According to MACE-MPA-0 (machine-learned potential), cubic CdMg<sub>3</sub>O<sub>4</sub> (Pm-3m) has a bulk modulus K of 141 GPa. At the PBE+D3 level, Sb₂SSeTe (R3m, rhombohedral) shows a bulk modulus K of 39 GPa. At the PBE level, Na3Cl2I (P-3m1) shows a bulk modulus K of 21 GPa. According to MACE-MPA-0 (machine-learned potential), Ge3SSe2 (P-3m1) has a bulk modulus K of 64 GPa.